DFT results

PBEsol + non-self-consistent spin-orbit coupling on rescaled r2SCAN geometries gives a free-standing 1.13 nm thick (11-20) film of MoP (P-6m2) (7 atomic layers, with 5.6 Cl atoms/nm² adsorbed in an ordered layer on the top face, 300 K, current along [0001]) (remark: not checked against measurements; functionals differ widely on its moments; the adsorbed atoms are so close that they probably repel and overlap; run without spin, though it may be magnetic) a ballistic conductance per unit width at E − E$_{F}$ = -0.2 eV of 6.22 G₀/nm, a ballistic conductance per unit width at E − E$_{F}$ = -0.1 eV of 6.08 G₀/nm, a ballistic conductance per unit width at E − E$_{F}$ = +0.1 eV of 6.71 G₀/nm and a ballistic conductance per unit width at E − E$_{F}$ = +0.2 eV of 6.73 G₀/nm. r2SCAN+rVV10 gives a surface O atom (bonded to Ga and In, and to Sn of the adsorbate; 0.3 Å below the adsorbate-free surface's top heavy atom) beside the adsorbed product of the step O-SnBr3* + H2O → O-SnBr2(OH)* + HBr (earlier: SnBr4 binds at O-H and loses Br as HBr) on amorphous InGaZnO$_{4}$ with 6.9 OH groups/nm² (coverage 0.86 per nm²) (remark: one small patch, and a learned potential made the glass; the surface is metastable, as it has a lower form; the product may have lower forms) a length of the O–Ga bond of 1.89 angstrom, a length of the O–In bond of 2.06 angstrom and a distance from surface O to the bonded Sn atom of the adsorbate of 2.10 angstrom. RPBE//rev-vdW-DF2 predicts that the reaction Ni(CH2CHCH2)(Cp)* → Ni(cyclo[CCHCHCHCH])(CH2CHCH2)* + H* on Ni/Si-terminated NiSi(111) precovered with 4.3 I per nm² (1.16 nm² cell) (remark: the barrier may be too high, as the path starts above the reactants' lowest state; the layer rearranges into a higher form than its reference, and a lower one may exist; any barrier to entering the layer is left out) has an E$_{a}$,app (from the gas-phase reactant) of 1.84 eV. DFT-r2SCAN gives a Ge atom occupying an Y lattice site next to a Si atom occupying an Y lattice site in bixbyite Y$_{2}$O$_{3}$ (in its lowest form at each charge) (remark: its two charges lie on unlike sites or axes; not checked against measurements) a charge-state transition level (0/-2) referenced to the VBM of 4.17 eV, a pressure coefficient of the (0/-2) transition level relative to the valence band maximum of 41 meV/GPa and a shift per unit pressure of the (0/-2) trap depth measured from the conduction band edge, E$_{C}$ − E$_{T}$ of -14 meV/GPa. DFT-HSE06 predicts that an O vacancy with added N near the interface of nitrided SiO2 on the polar faces of 4H-SiC (0.9 Å into the amorphous SiO2 from interface 1, the Si face, (0001), of 4H-SiC against nitrided SiO2) (remark: one site in one model) has a spin-only total magnetic moment of the supercell, charge state 0 of 1 Bohr magnetons, a minimum bond length at the N atom (N–Si bond), charge state 0 of 1.719 angstrom, a net atomic charge on the N atom from IAO population analysis, charge state 0 of -0.77 e and a largest Hirshfeld atomic magnetic moment, on N, in charge state 0 of 0.72 Bohr magnetons. HSE06 on r2SCAN geometries predicts that an O atom (bonded to 3 Ga at 1.86 to 1.96 Å) in amorphous 1:4:1 indium-gallium-zinc oxide (defect-free, quenched sample 5) (remark: such values missed their lab check; a learned potential made the glass) has a C_Q(¹⁷O) of 6.20 MHz. DD-RSH-CAM gives a P atom occupying a Cd lattice site in cubic ordered Mg$_{0.75}$Cd$_{0.25}$Te (P-43m, #215) (an ordered alloy) (remark: a charge may not be stable) a zero-phonon line (ZPL) for hole capture at q = 0 of 1.80 eV, a d$_{FC}$ (hole capture, initial charge state 0) of 0.90 eV, a mean energy of the phonons coupled to hole capture by a centre of charge 0 of 24 meV, a Huang–Rhys factor (lower bound) for hole capture in the 0 charge state of 37.8, a classical barrier for nonradiative hole capture in charge state 0 of 0.22 eV and an emission peak energy for radiative hole capture in charge state 0 of 0.90 eV. r2SCAN+rVV10 predicts that a single cobalt adatom on the (111) surface of rhodium with quarter-monolayer chlorine coverage (remark: not checked against measurements; the search for paths was incomplete; the slab's magnetism may be an artefact; the added element's arrangement is assumed) has an adatom migration barrier for hopping in the most favourable direction of 0.342 eV.